[r²SCAN-D4//ωB97X-D3(BJ)] gaseous Al(tBu)Cl2, name: (tert-butyl)dichloroaluminium (remark: this method's mean absolute error is over its lab check's limit): IP_vert = 9.22 eV
[LAK + defect scattering theory] Al2Cu [I4/mcm, tetragonal], point defect Re_Cu (remark: not checked against measurements): Δρ0,avg/c in the dilute limit = 15.4 μΩ cm per at.%
[RPBE//r²SCAN+rVV10] clean Pt(111) surface, reaction MoOF4 → MoF4* + O*, cell footprint 1.07 nm² (remark: r2SCAN+rVV10 missed its lab check on barriers; its electronic state is in doubt): activation barrier from the adsorbed state = 1.95 eV, TS energy relative to separated reactants = 2.35 eV
[r²SCAN+rVV10] amorphous-phase Al3O3N, reaction Al-O + H2O → Al-OH + H-O of one molecule with one Al-O bond, at one 1.72 Å bond picked as typical, with the attacked Al bonded to 3 O and 1 N, and the leaving O to 3 Al at angles of 109° and 144° to the bond, at the transition state (remark: a learned potential made the glass; other bonds change too; the attacked bond doesn't fully break): attacked-Al Bader charge = 2.48 e, net atomic charge of the leaving O from Bader analysis = -1.61 e, partial charge (Bader) on the molecule's O = -1.43 e, q_Bader(transferred H) = 0.64 e
[ωB97M-V//ωB97X-D3(BJ)] the gas-phase dissociative ionization e⁻ + SiH(OEt)2 → SiH(OEt) + OEt⁺ (rearranged) + 2 e⁻ (remark: not checked against measurements): thermodynamic energy threshold E_thr at 0 K = 9.38 eV
[r²SCAN+rVV10//rev-vdW-DF2] adsorbed Si atom on Si-precovered Ru(0001), precoverage 15.7 × 10¹⁴ cm⁻², 1.02 nm² of surface per periodic cell (remark: the same calculation in rev-vdW-DF2 missed its lab check on clean surfaces; the layer is metastable): reaction energy of formation from gaseous SiH4 and gaseous H2 = -0.65 eV, ΔΔE_ads vs. clean surface (positive = weaker binding) = 0.65 eV
[CCSD(T)//PBE0-D3(BJ)] gas-phase reaction Si(iPr)F3 → SiHF3 + propene (remark: not checked against measurements): heat of reaction at 298 K (ΔH, negative if exothermic) = 122.4 kJ mol⁻¹
[DFT-HSE06] Sc-doped wurtzite GaN (41.7% of cations replaced), dopants in full columns along [0001], no external stress, supercell composition Ga28Sc20N48 (remark: the same calculation in r2SCAN+rVV10 missed its lab check): ordinary component of the high-frequency dielectric tensor, E ⊥ c = 5.41, ε∞ parallel to c = 5.51
[DFT-r2SCAN] amorphous phase of InGaZnO4 (270 K/ps quench), O atom (bonded to 1 In and 2 Ga; 2.61 Å from the defect) at an O vacancy holding one H (charge -1; as H on metal; the missing O was bonded to 2 In and 2 Zn; nearest metals Zn at 1.7 Å, Zn at 1.9 Å, In at 2.7 Å, In at 2.7 Å and Ga at 3.2 Å) (remark: such values missed their lab check; a learned potential made the glass; metals trap two of the electrons, and in HSE06 such forms are almost never as stable as charge +1; includes a lasting rearrangement of the glass): C_Q(¹⁷O) = 4.70 MHz, quadrupolar asymmetry = 0.22
[DFT (LDA)] Si-alloyed SrTiO3 perovskite with 1 Si on the Ti sublattice per 4 formula units, P4/m phase, no external stress, a ≤ b ≤ c in pseudocubic notation (remark: the same calculation in r2SCAN+rVV10 missed its lab check; omits the quantum motion that keeps real SrTiO3 non-polar): soft-mode frequency ωs in the a direction = 109 cm-1, b-axis soft-mode frequency = 109 cm-1, soft-mode frequency (E ∥ c) = 174 cm-1, relative weight of the soft mode in the phonon part of the permittivity (E ∥ a) = 0.28, soft-mode dielectric strength normalised to the sum over all polar phonons (E ∥ b) = 0.28, relative contribution of the soft mode to the lattice dielectric constant along c = 0.17
[LAK] O vacancy in amorphous HfO2 stack with Pt(111) electrodes, 3-fold Hf-coordinated site in a-HfO2, 7.9 Å from the electrode's outermost plane at interface 2, 9.9×10¹³ cm⁻² (remark: one site in one model; run without spin): charge state of the defect when the electrode sets the Fermi level = 2 e, defect-to-electrode electron transfer (Bader charge analysis) = 0.92
[RPBE] AlRu [Pm-3m, cubic], point defect Zn_Al (remark: not checked against measurements): E_f − E_f,min for Zn sites, Ru-rich limit bounded by zero native defect formation energy = 0.00 eV, E_f − E_f,min for Zn sites, Al-rich limit bounded by zero native defect formation energy = 1.34 eV, E_f − E_f,min for Zn sites at mid-range chemical potentials = 0.30 eV
[r²SCAN + Boltzmann transport] Re2C [P6_3/mmc, hexagonal] (remark: this method missed its lab check): a-axis phonon-limited resistivity at 295 K = 11.0 uOhm cm, c-axis phonon-limited resistivity at 295 K = 4.39 uOhm cm, average electrical resistivity over crystal directions at 295 K, phonon scattering only = 7.33 uOhm cm
[r²SCAN with half a core hole] amorphous oxide with a metal composition of In:Ga:Zn = 4:2:3, O atom (neighbours Zn at 2.00 Å (which has 5 O), In at 2.10 Å (4 O), In at 2.30 Å (5 O), In at 2.31 Å (5 O); 2.6 Å from the defect) at an O vacancy (charge 0; the missing O was bonded to 1 In, 1 Ga and 1 Zn; nearest metals Ga at 1.6 Å, Zn at 1.7 Å, In at 2.3 Å, In at 3.0 Å and Zn at 3.1 Å), spectrum broadened by 1 eV, photon energies calibrated using the experimental ZnO peak (remark: not checked against measurements; a learned potential made the glass): O K-edge XANES peak height (absolute cross section, peak 1 of 4) = 1.40 Mb, maximum cross-section σ_max of O K-edge absorption peak 2 of 4 = 0.91 Mb, O K-edge XANES peak cross-section (peak 3 of 4) = 0.53 Mb, O K-edge NEXAFS peak height (absolute cross section, 4th of 4 peaks) = 0.46 Mb
[DFT-r2SCAN] amorphous oxide with a metal composition of In:Ga:Zn = 2:1:1, O atom (bonded to 2 In and 1 Ga at 1.84 to 2.12 Å), pristine structure from quench run 3 (remark: such values missed their lab check; a learned potential made the glass): C_Q(¹⁷O) = 4.78 MHz, quadrupolar asymmetry = 0.44
[DFT-PBEsol] C [Fd-3m], interstitial Mg, neutral (remark: from a small supercell, whose images affect the defect strongly): shortest Mg–C interatomic distance = 1.72 angstrom, spring constant for stretching between magnesium and the closest carbon atom = 31.9 eV/Å², Mg–C distance to the 2nd nearest C atom = 1.74 angstrom, bond-stretching force constant between magnesium and its 2nd closest carbon atom = 30.7 eV/Å², d(Mg–C) for the 3rd nearest C atom = 1.81 angstrom, Mg–C stretching force constant for the 3rd nearest C atom = 23.6 eV/Å²